Calculations on Ta2WMoSe8 (P1, triclinic) with r2SCAN+rVV10 yield an a of 3.384 Å, a cell length b of 5.864 Å and a c-axis length of 13.39 Å. With HSE12s, we obtain for Y6FeSb2 (P-62m) (remark: doubtful: the cells may be in different spin or electronic states, so their differences needn't come from the stated change) an average DOS within approximately ±0.4 eV of the Fermi level of 0.755 states/eV per atom, a DOS spin polarization near EF of -17.61 % and a maximum spin magnetic moment on a single atom of 3.326 μB. With rev-vdW-DF2, we obtain for a neutral gold vacancy (VAu) (site 4 of 4) in Au8Cu3 (C2/m, monoclinic) (33-atom cell) an average DOS within approximately ±0.4 eV of the Fermi level of 0.312 states/eV per atom. Calculations on chlorine replacing sulfur (ClS) (next to 2 Hf and 1 Zr) in a sheet of HfZrTiS6 (3.33% Cl) with r2SCAN+rVV10 yield a VBM depth below vacuum of 5.6 eV.